[RPBE] Sn4Cu4Pr3(011) slab [Immm]: adsorption energy of H by RPBE = -0.05 eV, adsorption energy of O by RPBE = -0.55 eV, adsorption energy of H less that of O by RPBE = 0.50 eV
[RPBE] Zr3O [R-3c], (11-23) surface: adsorption energy of H by RPBE = -1.17 eV
[RPBE] Fe2MnGe3(001) slab [Cmmm]: adsorption energy of H by RPBE = -0.67 eV, adsorption energy of Cl by RPBE = -1.02 eV, adsorption energy of H less that of Cl by RPBE = 0.35 eV
[RPBE] stannite-type ZnCu2SiTe4(001) slab: adsorption energy of H by RPBE = 0.74 eV
[RPBE] FeMn(100) slab [Pmma] (remark: relaxed again to a b axis 7% shorter than its try's): adsorption energy of H by RPBE = -0.573 eV
[RPBE] CoNdGe3(100) slab [I4mm]: adsorption energy of H by RPBE = -0.224 eV, adsorption energy of CO by RPBE = -1.71 eV, adsorption energy of H less that of CO by RPBE = 1.49 eV
[RPBE] Hf3Se [Cmcm], (010) surface: adsorption energy of H by RPBE = -1.05 eV
[RPBE] spinel Ti2LiO4(100) slab: adsorption energy of H by RPBE = 0.074 eV
[RPBE] HgAu2Eu(110) slab [Cmcm] (remark: relaxed again to a volume 8% larger than its try's): adsorption energy of H by RPBE = 0.39 eV
[RPBE] Bi2OSe2(001) slab [P4/nmm]: adsorption energy of H by RPBE = 1.24 eV
[RPBE] GaCu2Ba2(0001) slab [R-3m]: adsorption energy of H by RPBE = -0.48 eV
[RPBE] TiTaN [Pmn21], slab: large (remark: −0.95 eV on another face): adsorption energy of H by RPBE = -1.21 eV